DFT results

When hexagonal AlPdLa [P-6m2, no. 187] is calculated with RPA@r²SCAN, the E_form is -0.71 eV atom⁻¹.
When tetragonal Pt2Nb5 [I4/mmm, no. 139] is calculated with HSEsol, the V/N is 16.8 Å³/atom.
We ran PBEsol on tetragonal Sc4PSe3 [I4/mmm, no. 139] (same cell size and shape as Sc4AsSe3) and found that its incompressibility is 84 GPa.
When KBaHgSb [P-43m] is calculated with PBEsol (remark: doubtful), the optical constant k at λ = 589 nm is 3.535.
We ran HSE06@PBE on h-BN [P6_3/mmc, no. 194] ([1-100] axis strained uniaxially by -2.4%) and found that its calculated electronic band gap is 4.87 eV. Experimentally, unstrained BN (hexagonal, P63/mmc) has a band gap of 6.4 eV (approximate).
When NaLi2Ba3SbBi2 [Ima2] is calculated with vdW-DF (remark: doubtful: it includes the strain energy of another functional's geometry), the E_form is -0.92 eV atom⁻¹.
When tetragonal Al5NiCoRu3 [P4mm, no. 99] is calculated with PBEsol, the V/N is 12.6 Å³/atom.
We ran PET-OMat-S (machine-learned potential) on tetragonal Sn2Cu2Dy [I4/mmm, no. 139] and found that its V/N is 20.7 Å³/atom.
When cubic Co2VGe [Fm-3m, no. 225] is calculated with WC, the net magnetic moment μ is 0.70 μB per atom.
We ran PET-OMat-S (machine-learned potential) on tetragonal AlCu2Nb [P4/mmm, no. 123] and found that its incompressibility is 147 GPa.
We ran HSE06 on Pb5Ge3O8 [I4mm] and found that its calculated direct band gap is 1.740 eV and its median energy of optical excitations is 5.650 eV.
We ran r2SCAN on cubic AlMoF6 [Fm-3m, no. 225] and found that its calculated electronic band gap is 2.99 eV.
When Sn2BiTeSe3 [C2] is calculated with r2SCAN, the calculated electronic band gap is 0.00 eV.
We ran OFR2 on TiMoCo4Ag2 [P-4m2] and found that its mean density of states in a window of roughly ±0.2 eV centred on EF is 0.576 states/eV per atom.
When orthorhombic Hg2Zn2MgTe5 [Imm2, no. 44] is calculated with HSE06, the calculated electronic band gap is 1.24 eV.
We ran PBEsol on VHf2SeS5 [Cm] (at 3 GPa) and found that its net magnetic moment μ is 0.12 μB per atom.
When tetragonal ordered W0.75Mo0.25O3 [I4mm, no. 107] (+2% biaxial strain parallel to (110)) is calculated with r2SCAN (remark: doubtful), the directionally averaged hole effective mass (harmonic mean) is 1.606 m_e.
When TaNb5C3Se6 [Cm] is calculated with r²SCAN+D3(BJ), the incompressibility is 70 GPa.
When rhombohedral SbBSe [R-3m, no. 166] is calculated with r²SCAN+rVV10, the V/N is 19.1 Å³/atom.
When AlV2C MAX phase [P6_3/mmc, no. 194] (-1.6% biaxial strain parallel to (11-20)) is calculated with LDA, the mean density of states in a window of roughly ±0.2 eV centred on EF is 0.544 states/eV per atom.
We ran r2SCAN on rhombohedral CuCaF6 [R-3, no. 148] and found that its net magnetic moment μ is 0.12 μB per atom.
When rhombohedral WN2 [R-3m, no. 166] is calculated with HSE06, the mean density of states in a window of roughly ±0.2 eV centred on EF is 0.240 states/eV per atom, the ⟨vF⟩ is 5.645 10⁵ m/s, the Voigt–Reuss–Hill shear modulus is 62.54 GPa, the isotropic Young's modulus in the Voigt–Reuss–Hill (VRH) scheme is 177.3 GPa, the elastic constant C11 is 449.2 GPa and the elastic constant C12 is 309.2 GPa.
When Ni2CuAl3 [P3m1] is calculated with r²SCAN+rVV10, the mean density of states in a window of roughly ±0.2 eV centred on EF is 0.422 states/eV per atom.
We ran PBEsol+SOC on tetragonal MnScGe [I4/mmm, no. 139] and found that its mean density of states in a window of roughly ±0.2 eV centred on EF is 1.165 states/eV per atom, its maximum local spin moment is 2.799 Bohr magnetons and its largest magnitude of the atomic orbital moment μL is 0.019 Bohr magnetons.